formula & case & functional & remark & E_vac − EF [eV] \\
\hline
NiSe & sheet, +1% biaxial strain in its plane & PBE+SOC & - & 4.50 \\
C & sheet, +4% uniaxial strain in its plane, at right angles to a shortest lattice vector & HSE03 & doubtful & 4.40 \\